ωB97X-D3(BJ) run on the gas-phase oxidative addition NbCp(CO)3 + HI → NbHCpI(CO)3 finished: I-H distance (broken bond, in the product) = 3.01 Å, I-H Mayer bond order (broken bond, in the product) = 0.00, Nb-I distance (new bond in the product) = 2.83 Å, Nb-I Mayer bond order (new bond in the product) = 0.94, Nb-H distance (new bond in the product) = 1.79 Å, Nb-H Mayer bond order (new bond in the product) = 0.78